{"compound": "alpha-aluminum oxide", "space_group": "R-3c, no. 167", "system": "Hf_{Al}-O_{i} pair, charge -1, atom: O with 2 Al at 1.79 to 1.83 Å, 1 Hf at 1.99 Å and 2 O at 2.16 to 2.21 Å, 2.0 Å from the defect", "method": "r²SCAN ΔSCF", "remark": "such values missed their lab check", "O 1s core-electron binding energy shift (ΔCEBE) relative to the pristine lattice [eV]": -1.98, "O 1s initial-state CLS vs. defect-free bulk [eV]": -1.77, "screening contribution to the O 1s binding-energy shift with respect to the pristine crystal [eV]": -0.21}
{"compound": "perovskite SrZrO3", "system": "(001) film at 0% biaxial strain, space group Pnma, pseudocubic axes a ≤ b", "method": "DFT-PBEsol", "remark": "the same calculation in r2SCAN+rVV10 missed its lab check; r2SCAN+rVV10 missed a lab check of how strain shifts anatase's soft mode", "frequency of the c-polarised soft phonon [1/cm]": 98, "c-axis soft-mode contribution normalized to the c-axis ionic dielectric constant": 0.11}
{"compound": "aluminium fluoride", "system": "primary F recoil, α-AlF3, CN 2 (Al), 176-atom box at 0 K, [-0.81 -0.19 1 0.1] recoil 79° from the nearest neighbour bond, impact parameter 0.8 Å on the F atom 3.3 Å away along the path, one trajectory, PKA energy 35.7 eV", "method": "PBEsol on r²SCAN geometries", "remark": "not checked against measurements", "maximum potential energy along the trajectory relative to the perfect crystal [eV]": 23.32}
{"compound": "an O vacancy near the interface of Al2O3 on Ga-terminated GaSb(001)", "system": "0.2 Å into the amorphous Al2O3 from interface 1, the upper cation-terminated (001) face of GaSb against Al2O3, total charge +1, reaction: H in the O vacancy → the vacancy + H on a nearby anion", "method": "DFT-r2SCAN", "remark": "one path at one site in one model; the products have a lower arrangement; not checked against measurements", "activation energy of the reverse reaction [eV]": 0.61, "reaction energy ΔEr (EFS − EIS) [eV]": 1.24}
{"compound": "gallium(III) nitride", "system": "Ca_{Ga}-V_{Ga} pair, net spin moment: 1 μB for charge +1, 0 μB for charge 0", "method": "DD-r²SCAN", "remark": "the same atoms are lower as another defect; such values missed their lab check", "E(q = +1, Req of q = 0) − E(q = +1, Req of q = +1) [eV]": 0.62, "Huang–Rhys factor S for relaxation in charge state +1 from the geometry of charge state 0": 17, "effective vibrational quantum ħΩ at charge +1 along the generalized coordinate Q between charge states +1 and 0 [meV]": 32, "E(q = 0, Req of q = +1) − E(q = 0, Req of q = 0) [eV]": 0.72, "Huang–Rhys factor S for relaxation in charge state 0 from the geometry of charge state +1": 19, "effective vibrational quantum ħΩ at charge 0 along the generalized coordinate Q between charge states +1 and 0 [meV]": 33}
{"compound": "H2O2/HF-mediated oxidation of the Ge-Ge bond of GeH(GeH3)(OH)-GeH3 (cluster model for Ge) in water", "system": "+3 explicit H2O, [preassociated etchant] = 1 M, stepwise oxidation", "method": "ωB97M-V/SMD//B3LYP-D4", "remark": "this method missed its lab check", "electronic energy of the pre-reaction complex with respect to the separated reactants [kJ mol⁻¹]": -42.5, "electronic energy of the adduct intermediate relative to the separated reactants [kJ mol⁻¹]": -28.6, "Eel(TS2) − Eel(separated reactants) for Ge-O bond formation, Ge-Ge and O-O bond cleavage and H transfer [kJ mol⁻¹]": 90.5, "electronic energy of the post-reactive complex measured from the reactants at infinite separation [kJ mol⁻¹]": -416.1}
{"compound": "homogeneous gas reaction in which InHF2 and SiH4 swap ligands to yield InH2F and SiH3F", "method": "ωB97M-V//ωB97X-D3(BJ)", "κ_Eck at 100 °C for the highest-lying TS": 1, "κ_Eck at 200 °C for the highest-lying TS": 1, "κ_Eck at 300 °C for the highest-lying TS": 1, "κ_Eck at 400 °C for the highest-lying TS": 1}
{"compound": "In-Ga-Zn oxide (amorphous, 2:3:1 metal atomic ratio)", "system": "O atom (bonded to 2 In and 2 Ga; to 1 In and 2 Ga without the defect; 3.05 Å from the defect) at an O vacancy with one H 3.0 Å away (charge -1; as H on metal; the missing O was bonded to 2 Ga and 1 Zn; the metals nearest to the vacant site are Zn at 1.8 Å, In at 2.0 Å, In at 2.5 Å, Ga at 3.3 Å and Ga at 3.5 Å)", "method": "LAK on r²SCAN geometries", "remark": "such values missed their lab check; a learned potential made the glass; metals trap two of the electrons, and in HSE06 such forms are almost never as stable as charge +1; includes a lasting rearrangement of the glass", "electric quadrupole coupling constant C_Q of the O-17 nucleus [MHz]": -2.42}